Calculated properties

formula & space group & system & functional & remark & isotropic ¹⁷⁷Hf hyperfine coupling a [MHz] & axial ¹⁷⁷Hf hyperfine coupling b (A∥ = a + 2b) [MHz] \\
\hline
o-HfO$_{2}$ & Pca2$_{1}$, no. 29 & lanthanum replacing hafnium paired with silicon replacing hafnium, charge 0, spin 1/2, about C1 symmetry, nucleus: Hf with 7 O at 2.06 to 2.20 Å, 2.14 Å from the atom with the most spin & PBEsol on HSE06 geometries & a lower, rearranged state exists; the electron may be partly the host's own; the isotropic part lacks core polarization & -11.9 & -0.41 \\
ZrHfO$_{4}$ & Pc, no. 7 & tantalum replacing hafnium paired with an oxygen vacancy, polar orthorhombic phase, Hf and Zr in alternate (001) planes, charge 0, spin 1/2, on the O site with 2 Hf and 2 Zr at a mean 2.19 Å, about C1 symmetry, nucleus: Hf with 6 O at 2.02 to 2.23 Å, 3.52 Å from the atom with the most spin & HSE06 & hardly checked against measurements for such a metal; the isotropic part lacks core polarization & -8.12 & 0.51 \\